First-principles data

clean GaN(10-10), gain peak (mostly the N-H stretch of NH bonded to three Ga) in the infrared difference spectrum (after less before, reacting groups only, field normal to the surface, 20 cm-1 line width) of the step H2O(g) → OH* + H* (at two bonded surface atoms (bare Ga and bare N)), 1.3 nm² cell; r2SCAN+rVV10 (remark: not checked against measurements; the product may have lower forms); infrared intensity gained (per cell, as that of one line of the same height): 4.7 km/mol
Si(110) covered with hydrogen except at the reacting site, gain peak (mostly the Si-H stretch of SiH bonded to three Si) in the infrared difference spectrum (after less before, reacting groups only, field normal to the surface, 20 cm-1 line width) of the step SiH2Cl* → SiH* + HCl(g) (at two bonded surface atoms (Si-SiH2Cl and Si-H)), 1.3 nm² per periodic cell; r2SCAN+rVV10 (remark: not checked against measurements; this method's intensities are noisy on Si and Ge, and weak ones by twofold or more; the product may have lower forms); infrared intensity gained (per cell, as that of one line of the same height): 1.5 km/mol
amorphous SiO2 with a surface OH density of 4.1 nm⁻², gain peak (mostly the O-H stretch of weakly hydrogen-bonded OH bonded to Si) in the infrared difference spectrum (after less before, reacting groups only, field normal to the surface, 20 cm-1 line width) of the step O-H* + SiMe3Cl → O-SiMe2Cl* + CH4, 1.5 nm² per periodic cell; r2SCAN+rVV10 (remark: not checked against measurements; one small patch, and a learned potential made the glass; the product may have lower forms); infrared intensity gained (per cell, as that of one line of the same height): 12 km/mol
(2×1)-reconstructed Ge(100) surface with each dimer atom capped by a single H, gain peak (mostly the antisymmetric N-C stretch of CH3 bonded to N) in the infrared difference spectrum (after less before, reacting groups only, field normal to the surface, 20 cm-1 line width) of the step Ge-H* + SiMe3(NMe2) → Ge-NMe2* + SiHMe3, 1.3 nm² per periodic cell; r2SCAN+rVV10 (remark: not checked against measurements; this method's intensities are noisy on Si and Ge, and weak ones by twofold or more; the product may have lower forms); infrared intensity gained (per cell, as that of one line of the same height): 3.0 km/mol